formula	system	method	remark	result
the reaction IrF6* → IrF5* + F* on Ir(211) precovered with 3.7 Si per nm²	1.09 nm² cell	harmonic transition-state theory on rev-vdW-DF2	this method missed its lab check on clean surfaces' barriers; it may split as it lands; may be too fast, as any rise to the separated fragments isn't counted; further bonds break past the saddle	log10(kf/s⁻¹) at 200 °C 12.5; log10(kf/s⁻¹) at 300 °C 12.5; log10(kf/s⁻¹) at 400 °C 12.5
slab model of the antipolar orthorhombic Pbca HfO₂ (100) surface (free-standing, 2 cation layers)	bare slab, Miller indices for a 10.0 × 5.2 × 5.0 Å cell	r2SCAN+rVV10	not checked against measurements; it may have no barrier to the lower form; only metastable	specific surface energy (mean of both faces) 2.19 J m⁻²; excess energy over the monoclinic bulk crystal (space group P21/c) 1820.0 meV per cation; E − E_min (E_min: lowest energy found for this film) 376 meV per cation; absolute vacuum-level difference between the two surfaces 0.00 eV